## the reaction RuF* + H* → Ru* + HF* on Al/Ru-terminated RuAl(110)
rev-vdW-DF2 results
remark: the saddle is only one stage's, and another may be higher; DFT didn't follow the whole path
length of the breaking Ru-F bond in the transition state: 2.14 Å
F-H bond length in the transition state (forming bond): 1.30 Å
abs(ν_imag) at the TS, rigid slab: 1079 cm^-1
net Bader charge of the adsorbate at the transition state: -0.78 e
change in forward activation energy on including zero-point energy: -0.08 eV